Simulation summary

compound	symmetry	method	calculated least direct gap [eV]
ordered Na<sub>0.5</sub>Li<sub>0.5</sub>MgCl<sub>3</sub>	#12	HSE06	7.09